PET-OMat-S (machine-learned potential) predicts that zincblende FeN ((001) biaxial strain, ε = +1.5%) has an E_strained − E_unstrained of 2.028 meV per atom and a direction-averaged in-plane stress σip (positive for tension) of 2.662 GPa.
SevenNet-l3i5+D3(BJ) (machine-learned potential) gives defect chalcopyrite CdGa2Se4 (I-4, no. 82) ((110) biaxial strain, ε = +1%) an E_strained − E_unstrained of 1.080 meV per atom and a direction-averaged in-plane stress σip (positive for tension) of 0.679 GPa.
PET-OMat-S (machine-learned potential) predicts that Ga1 In1 (Pm-3m, no. 221) has an energy difference ΔE with respect to the C2/m phase of 5.14 meV per atom.
GGA-PBEsol predicts that Ag5 In3 Sb4 (Pmm2, no. 25) (applied [001]–[010] shear of +5.4%) has an E_strained − E_unstrained of 2.754 meV per atom and a τ_shear of 0.476 GPa.